DFT results

Q: What does MACE-MPA-0 (machine-learned potential) give for La6As2SbP3 (space group C2/m, no. 12)?
A: The elastic Debye temperature is 290.2 K.

Q: What does HSE06 hybrid DFT give for the (110) surface plane of Ni5Ge (space group Cmme, no. 67) (8.1-Å-thick slab) (remark: doubtful: it includes the strain energy of another functional's geometry)?
A: The surface energy is 1.33 J/m2.

Q: What does HSE06 hybrid DFT give for a substitutional Sb impurity at the Te site (Sb_Te) (next to 1 Pt and 2 V) in a sheet of PtV2Te6 (1/18 substitution)?
A: The substitution energy is 0.93 eV.

Q: What does vdW-DF-cx give for a substitutional Bi impurity at the Si site (Bi_Si) in La3CuSiS7 (space group P63, no. 173) (1/4 substitution)?
A: The net spin moment of the cell is 0.959 μB and the largest spin moment on one atom is 0.178 μB.

Task: estimate the DD-r²SCANH result for a neutral In vacancy (V_In) (site 1 of 2) in Sc3In2Al3N8 (space group P3m1, no. 156) (periodic cell with 48 atoms).
Answer: calculated gap between filled and empty levels 1.032 eV, net spin moment of the cell 3 μB and largest spin moment on one atom 0.786 μB

Task: estimate the DFT (PBEsol) result for the (11-20) surface of LaFe (space group R-3m) (7.9 Å film).
Answer: magnetic moment 0.49 μB/atom

Task: estimate the HSE12 result for a neutral S vacancy (V_S) (site 1 of 4) in Zn3S2Se (space group Pm, no. 6) (periodic cell with 24 atoms).
Answer: calculated widest gap near the Fermi level 2.414 eV and calculated gap between filled and empty levels 2.414 eV

Task: estimate the DFT (PBEsol) result for Bi substituting for Sb in Cu3SbTe4 (space group Pmn21) (1 in 4).
Answer: density of states within about 0.4 eV of the Fermi level 0.454 states/eV per atom